NbSbO5 [Cc] by r2SCAN+rVV10 -> rigidity modulus 81 GPa, Young's modulus 203 GPa
ordered In0.8Ga0.2Te [Cmcm] by r2SCAN+rVV10 -> rigidity modulus 13 GPa, Young's modulus 33 GPa